First-principles data

compound  symmetry  method  result
tetragonal BaLa₂NiO₅  No. 113  r2SCAN+U  K_0 93 GPa
rhombohedral Ba₆AsH₆I₃  No. 166  G0W0 from r2SCAN (with r2SCAN's spin-orbit coupling added)  minimum vertical band gap from one-shot GW with spin-orbit coupling 2.41 eV; theoretical offset of the smallest direct gap above the band gap in G0W0 with SOC 0.02 eV